Computed values

Q: What does r2SCAN+rVV10 give for Cl11 Pb5 Tl1 [C2/m, #12]?
A: The volume is 29.1 Å³/atom.

Q: What does r²SCAN give for YNi5Ge3 [Pnma]?
A: The volume is 13.7 Å³/atom.

Task: estimate the r²SCAN result for Br1 Cl1 Hg1 O2 Pb2 [Cm, #8].
Answer: volume 23.1 Å³/atom

Q: What does r²SCAN give for Ge1 N2 P1 Ti4 [P-6m2, #187]?
A: The volume is 12.5 Å³/atom.

Q: What does r2SCAN+rVV10 give for K1 La1 Li2 Sb2 [P-3m1, #164]?
A: The volume is 28.7 Å³/atom.

Task: estimate the r2SCAN+U result for Cs2 Cu3 F12 Mn1 [R-3m, #166].
Answer: volume 15.5 Å³/atom

Task: estimate the r2SCAN+rVV10 result for Rb2 Sn1 Te4 Th1 [P2/m, #10].
Answer: volume 39.0 Å³/atom

Task: estimate the r²SCAN result for Ag2 Mg8 Pt1 [C2/m, #12].
Answer: volume 19.6 Å³/atom

Q: What does r2SCAN+rVV10 give for tristrontium diantimonide [Pnma, #62]?
A: The volume is 37.4 Å³/atom.

Q: What does r²SCAN give for Cr3 Hf2 Mo1 [R-3m, #166]?
A: The volume is 15.9 Å³/atom.

Q: What does r²SCAN give for Au1 Co3 Si6 [R-3m, #166]?
A: The volume is 13.4 Å³/atom.

Task: estimate the r²SCAN result for Co2 Pd5 Pt5 [C2/m, #12].
Answer: volume 14.6 Å³/atom

Q: What does r2SCAN+rVV10 give for C11H18N8O3 [Pmn21, #31]?
A: The volume is 9.0 Å³/atom.

Q: What does r²SCAN give for Co10 Fe1 Mn4 Si5 [R-3m, #166]?
A: The volume is 10.9 Å³/atom.

Task: estimate the r²SCAN result for Cs2 O7 Rb2 V2 [C2/m, #12].
Answer: volume 20.4 Å³/atom

Task: estimate the r²SCAN result for K2 P4 Sn1 Zn3 [Cm, #8].
Answer: volume 23.0 Å³/atom